r2SCAN gives orthorhombic LaIr2Ga3 in No. 63 a σ_abs/V for a small spherical nanoparticle in water at λ = 400–700 nm of 20 μm²/μm³ and a σ_abs/V for a small spherical nanoparticle in water at λ = 700–1350 nm of 5.4 μm²/μm³.
r2SCAN+rVV10 gives tetragonal Ga2SbSe4 in No. 126 a gallium 4s occupation number per atom of 1.0, a DOS-weighted average of E − E_VBM over occupied Ga 4s states of -7.00 eV, a gallium 4p occupation number per atom of 1.7, an antimony 5s occupation number per atom of 1.9, a DOS-weighted average of E − E_VBM over occupied Sb 5s states of -7.95 eV and an antimony 5p occupation number per atom of 2.6.
r2SCAN gives tetragonal Ca2LaSn in No. 123 a g(EF) of 0.54 per eV per atom.
r2SCAN predicts that LaCu4Au8 in I4/mmm has an unsigned quadrupole coupling constant (QCC) of Cu of 15.7 MHz and a maximum copper nuclear quadrupole resonance (NQR) frequency of 8.26 MHz.